Simulation summary

LAK on r2SCAN geometries gives an O atom (bonded to 1 In, 1 Ga and 1 Zn; 2.54 Å from the defect) at interstitial H (charge -1; as a hydroxyl; nearest metals Ga at 2.5 Å, In at 2.6 Å, In at 2.8 Å, In at 2.8 Å and In at 3.1 Å) in low-density non-crystalline InGaZnO4 (mass density 5.24 g/cm³) (remark: such values missed their lab check; a learned potential made the glass; metals trap two of the electrons, and in HSE06 such forms are almost never as stable as charge +1) an oxygen-17 quadrupolar coupling C_Q of 4.18 MHz.